First-principles data

r2SCAN+rVV10 on rev-vdW-DF2 geometries gives an ordered monolayer of the thiol C18H38S (R-SH → RS* + H*, R = octadecyl, H* on a surface anion) on clean monoclinic HfO2(001) (2.53 molecules per nm², 2 per cell) (remark: this kind of calculation missed its lab check; such changes were mostly too negative; includes a rearrangement of the surface) a ΔΦ (vacuum level shift, no band bending) of -0.59 eV.
r2SCAN + transition-state theory with r2SCAN vibrations predicts that an extra Ni atom adsorbed on the terminating Ni/Si layer of MnP-type NiSi(010) (ideal cut) (remark: this method missed its lab check on pure metals' adatoms; its lowest form is Si vacancy plus Si on Ni's site plus 2 × Ni adatom; this ideal face wouldn't be stable in equilibrium) has a log10 D of the defect itself, not weighted by its concentration, in cm²/s at 300 °C along [100] of -10.6.
ωB97M-V//ωB97X-D3(BJ) predicts that the reaction GeOCl2⁺(g) → GeOCl⁺(g) + Cl(g) (remark: not checked against measurements) has an energy of dissociation at 0 K of 2.50 eV.
PBEsol gives wurtzite GaN with La on 8.33% of the cation sites ((0001) film at +1% biaxial strain, one quasi-random Ga44La4N48 cell, single domain) (remark: not checked against measurements) a stiffness coefficient C11 of 276 GPa, a stiffness coefficient C12 of 111 GPa, a stiffness coefficient C13 of 95 GPa, a stiffness coefficient C33 of 303 GPa and a stiffness coefficient C44 of 78 GPa.
ωB97M-V/C-PCM//B3LYP-D4 predicts that the aqueous reaction H2SO4 + Ta(O)(OH)2(OTa(O)(OH)2) → Ta(O)(OH)2(OS(O)2(OH)) + Ta(O)(OH)3 (undissociated molecules at 1 mol/L in pure water, no explicit solvent) (remark: checked against only a few measurements) has a ΔG_rxn at 25 °C of 19.6 kJ/mol.
r2SCAN on r2SCAN+rVV10 geometries predicts that a C atom (in C5H15N2Si; bonded to 3 H and N; one of 4 alike) of reacted SiMe2(NMe2)2 (split into C5H15N2Si (on W) and CH3 (on W)) on clean W(110) (coverage 0.88 per nm²) (remark: other products may be lower) has a ground-state partial charge on C from Bader analysis of 0.35 e and a difference between the highest and lowest initial-state C 1s shifts of like atoms of 0.65 eV.
rev-vdW-DF2 predicts that the reaction 2 Al(CH3)3(g) + MoO2F2(g) → Mo(s) + 2 AlF(g) + 2 CO(g) + 3 H2(g) + 4 CH3(g) (remark: this method missed its lab check, putting depositions too far uphill) has a ΔE_elec of reaction of 11.86 eV, a Gibbs reaction energy at 200 °C, all gases at 1 bar each of 5.94 eV, a Gibbs reaction energy at 300 °C, all gases at 1 bar each of 4.91 eV and a Gibbs reaction energy at 400 °C, all gases at 1 bar each of 3.88 eV.
r2SCAN+rVV10 predicts that an N atom (in C4H13N2Si; bonded to 2 C and Si; accepting an H bond from O; one of 2 alike) of the adsorbed product of the step O-H* + SiH(NMe2)3 → O-SiH(NMe2)2* + HNMe2 on hydroxylated α-Al2O3(0001) (15.3 bridging OH/nm²) (coverage 0.73 per nm²) (remark: the product may have lower forms) has an internuclear distance of the nitrogen-carbon bond of 1.46 angstrom, an internuclear distance of the nitrogen-silicon bond of 1.76 angstrom, a H-bond distance as acceptor, measured to the H on the donor O of 1.80 angstrom and a Δz above the uppermost heavy atom of the adsorbate-free surface of 2.4 angstrom.